Computed values

1. BaAgTiNbO6 (F-43m): HSE total magnetic moment per atom 0.00 Bohr magnetons per atom
2. beryllium dichloride (I$\bar{4}$2d, No. 122): r2SCAN+rVV10 total magnetic moment per atom 0.00 Bohr magnetons per atom
3. ZnSc8Hf3Ti4N16 (R3m): r²SCAN total magnetic moment per atom 0.00 Bohr magnetons per atom
4. Ag$_{2}$O$_{3}$Pt (Cm, No. 8): r²SCAN total magnetic moment per atom 0.00 Bohr magnetons per atom
5. GeO$_{8}$Ti$_{3}$ (P2, No. 3): HSE total magnetic moment per atom 0.00 Bohr magnetons per atom
6. Sr4PtAs2 (I-42d): HSE total magnetic moment per atom 0.00 Bohr magnetons per atom
7. Sr8As5Br (I-4): r2SCAN+rVV10 total magnetic moment per atom 0.00 Bohr magnetons per atom
8. AuRbTe$_{2}$Zn (Cmme, No. 67): HSE total magnetic moment per atom 0.00 Bohr magnetons per atom
9. AuBi$_{2}$ (P$\bar{3}$m1, No. 164): r2SCAN+rVV10 total magnetic moment per atom 0.00 Bohr magnetons per atom
10. Al$_{6}$HfTa (P4/mmm, No. 123): r²SCAN total magnetic moment per atom 0.00 Bohr magnetons per atom
11. Co$_{4}$Fe$_{3}$Mn (Im$\bar{3}$m, No. 229): r²SCAN total magnetic moment per atom 2.36 Bohr magnetons per atom
12. F$_{3}$Mg$_{2}$NbO$_{2}$ (Pmn2$_{1}$, No. 31): r2SCAN0 total magnetic moment per atom 0.00 Bohr magnetons per atom